Simulation summary

At the r²SCAN molecular dynamics level, the recoil ejection of TiO from the surface of initially bare TiN(100), with N replaced by O at 2.8 per nm² (one trajectory at a recoil energy of 11.07 eV, collective outward-normal kick to TiO including bridging ligands, 3 Ti-N, 1 Ti-O and 4 O-Ti surface bonds, Ti 0.22 Å below the highest atom, 0.71 nm² cell, 0 K) shows a greatest force pulling the TiO back of 4.59 eV/Å, a rise of the TiO at the greatest force of 1.39 Å, an angle of its flight from the normal (as the TiO comes clear) of 14 degrees, a kinetic energy of its lateral motion (as the TiO comes clear) of 0.06 eV, a kinetic energy of its rotation and vibration (as the TiO comes clear) of 0.36 eV and a kinetic energy of the slab (as the TiO comes clear) of 0.68 eV.